Calculated properties

Formula & System & Theory & Remark & Quadrupole coupling C_Q of ²H [MHz] & Field-gradient asymmetry η \\
\hline
amorphous gallium-zinc oxide (1:1 Ga:Zn) & H atom (neighbours Zn at 1.65 Å (which has 3 O), Zn at 1.70 Å (3 O); nearest O at 2.54 and 2.60 Å) at an O vacancy with one H 2.8 Å away (charge -1; as H on metal; the missing O was bonded to 2 Ga and 1 Zn; the metals nearest to the vacant site are Ga at 1.5 Å, Zn at 1.9 Å, Ga at 2.1 Å, Zn at 3.3 Å and Ga at 3.4 Å) & LAK on r²SCAN geometries & such values missed their lab check, which had only other elements; a learned potential made the glass; metals trap two of the electrons & 0.068 & 0.30 \\
amorphous Ga-Zn oxide (Ga:Zn = 5:1) & H atom (neighbours Ga at 1.56 Å (which has 3 O); nearest O at 2.36 and 2.68 Å) at an O vacancy with one H 3.9 Å away (charge +1; as H on metal; the missing O was bonded to 3 Ga; the metals nearest to the vacant site are Ga at 1.8 Å, Ga at 2.1 Å, Ga at 2.4 Å, Ga at 2.9 Å and Ga at 3.2 Å) & HSE06 on r²SCAN geometries & such values missed their lab check, which had only other elements; a learned potential made the glass & 0.074 & 0.07 \\
amorphous mixed oxide of indium, gallium and zinc in the atomic proportions 2:1:2 & H atom (of a hydroxyl; nearest O at 0.978 and 1.99 Å; its O has Zn at 1.96 Å (which has 4 O), Zn at 1.96 Å (4 O), Zn at 2.19 Å (5 O)) at interstitial H (charge +1; as a hydroxyl; nearest metals Zn at 2.4 Å, Zn at 2.5 Å, Zn at 2.5 Å, In at 2.6 Å and In at 3.0 Å) & r²SCAN & such values missed their lab check, which had only other elements; a learned potential made the glass; includes a lasting rearrangement of the glass & 0.256 & 0.07 \\
amorphous mixed oxide of indium, gallium and zinc in the atomic proportions 5:1:6 & H atom (neighbours In at 1.81 Å (which has 4 O), In at 2.08 Å (5 O), In at 2.21 Å (3 O); nearest O at 2.47 and 2.63 Å) at an O vacancy with one H 2.5 Å away (charge -1; as H on metal; the missing O was bonded to 3 In; the metals nearest to the vacant site are In at 1.9 Å, In at 2.2 Å, In at 2.4 Å, In at 2.5 Å and Ga at 3.6 Å) & HSE06 on r²SCAN geometries & such values missed their lab check, which had only other elements; a learned potential made the glass; it may ionize in a larger cell; metals trap two of the electrons, and in HSE06 such forms are almost never as stable as charge +1; includes a lasting rearrangement of the glass & 0.054 & 0.49 \\
amorphous indium-zinc oxide (2:1 In:Zn) & H atom (of a hydroxyl; nearest O at 0.989 and 1.77 Å; its O has In at 2.07 Å (which has 5 O), In at 2.15 Å (6 O)) at interstitial H (charge +1; as a hydroxyl; nearest metals Zn at 2.4 Å, In at 2.6 Å, In at 2.7 Å, In at 2.7 Å and Zn at 3.0 Å) & LAK on r²SCAN geometries & such values missed their lab check, which had only other elements; a learned potential made the glass; includes a lasting rearrangement of the glass & 0.216 & 0.07 \\
amorphous indium-zinc oxide (1:1 In:Zn) & H atom (of a hydroxyl; nearest O at 1.010 and 1.53 Å; its O has In at 2.07 Å (which has 5 O), In at 2.30 Å (6 O), In at 2.47 Å (6 O)) at interstitial H (charge +1; as a hydroxyl; nearest metals In at 2.6 Å, Zn at 2.6 Å, In at 2.6 Å, In at 2.7 Å and In at 3.2 Å) & r²SCAN & such values missed their lab check, which had only other elements; a learned potential made the glass & 0.165 & 0.10 \\
amorphous indium-zinc oxide (1:2 In:Zn) & H atom (neighbours Zn at 1.81 Å (which has 3 O), Zn at 1.83 Å (3 O), Zn at 1.86 Å (3 O); nearest O at 2.71 and 2.74 Å) at an O vacancy holding one H (charge +1; as H on metal; the missing O was bonded to 4 Zn; nearest metals Zn at 1.9 Å, Zn at 1.9 Å, Zn at 2.0 Å, Zn at 2.5 Å and Zn at 3.5 Å) & LAK on r²SCAN geometries & such values missed their lab check, which had only other elements; a learned potential made the glass & -0.031 & 0.52 \\
non-crystalline Ga$_2$O$_3$ & H atom (neighbours Ga at 1.57 Å (which has 4 O); nearest O at 2.38 and 2.43 Å) at an O vacancy with one H 2.1 Å away (charge -1; as H on metal; the missing O was bonded to 3 Ga; the metals nearest to the vacant site are Ga at 1.4 Å, Ga at 1.6 Å, Ga at 2.2 Å, Ga at 3.2 Å and Ga at 3.6 Å) & LAK on r²SCAN geometries & such values missed their lab check, which had only other elements; a learned potential made the glass; metals trap two of the electrons & 0.082 & 0.05 \\
amorphous In-Ga oxide (In:Ga = 2:1) & H atom (of a hydroxyl; nearest O at 1.006 and 1.57 Å; its O has In at 2.09 Å (which has 7 O), In at 2.19 Å (6 O), In at 2.36 Å (6 O)) at interstitial H (charge +1; as a hydroxyl; nearest metals In at 2.3 Å, In at 2.5 Å, In at 2.8 Å, In at 2.8 Å and In at 2.8 Å) & r²SCAN & such values missed their lab check, which had only other elements; a learned potential made the glass & 0.174 & 0.06 \\
amorphous gallium-zinc oxide (1:5 Ga:Zn) & H atom (neighbours Ga at 1.60 Å (which has 3 O), Zn at 1.93 Å (3 O); nearest O at 2.77 and 2.82 Å) at an O vacancy holding one H (charge +1; as H on metal; the missing O was bonded to 1 Ga and 3 Zn; nearest metals Ga at 1.8 Å, Zn at 2.0 Å, Zn at 2.5 Å, Zn at 2.7 Å and Ga at 3.2 Å) & LAK on r²SCAN geometries & such values missed their lab check, which had only other elements; a learned potential made the glass & 0.071 & 0.21 \\
amorphous indium-gallium oxide (1:2 In:Ga) & H atom (neighbours Ga at 1.54 Å (which has 3 O), Ga at 2.11 Å (5 O); nearest O at 2.37 and 2.42 Å) at an O vacancy with one H 4.3 Å away (charge +1; as H on metal; the missing O was bonded to 1 In and 2 Ga; the metals nearest to the vacant site are Ga at 1.9 Å, In at 2.0 Å, Ga at 2.3 Å, In at 2.9 Å and Ga at 3.5 Å) & r²SCAN & such values missed their lab check, which had only other elements; a learned potential made the glass & 0.087 & 0.22 \\
amorphous mixed oxide of indium, gallium and zinc in the atomic proportions 1:3:2 & H atom (neighbours Ga at 1.75 Å (which has 4 O), Zn at 1.81 Å (4 O); nearest O at 2.45 and 2.62 Å) at interstitial H (charge -1; as H on metal; nearest metals Ga at 1.8 Å, Zn at 1.8 Å, Zn at 2.8 Å, In at 2.9 Å and Ga at 3.1 Å) & r²SCAN & such values missed their lab check, which had only other elements; a learned potential made the glass; usually not the lowest form at this charge & 0.033 & 0.81 \\
amorphous mixed oxide of indium, gallium and zinc in the atomic proportions 3:1:2 & H atom (of a hydroxyl; nearest O at 0.972 and 2.18 Å; its O has Zn at 1.88 Å (which has 4 O), Zn at 1.97 Å (5 O)) at interstitial H (charge +1; as a hydroxyl; nearest metals Zn at 2.3 Å, Zn at 2.5 Å, Zn at 2.8 Å, Ga at 3.1 Å and Zn at 3.1 Å) & LAK on r²SCAN geometries & such values missed their lab check, which had only other elements; a learned potential made the glass & 0.280 & 0.05 \\
amorphous In-Zn oxide (In:Zn = 1:5) & H atom (of a hydroxyl; nearest O at 0.982 and 1.91 Å; its O has Zn at 2.07 Å (which has 4 O), Zn at 2.10 Å (4 O), In at 2.20 Å (5 O)) at interstitial H (charge -1; as a hydroxyl; nearest metals Zn at 2.3 Å, Zn at 2.3 Å, Zn at 2.6 Å, In at 2.6 Å and In at 2.6 Å) & LAK on r²SCAN geometries & such values missed their lab check, which had only other elements; a learned potential made the glass; metals trap two of the electrons, and in HSE06 such forms are almost never as stable as charge +1 & 0.242 & 0.03 \\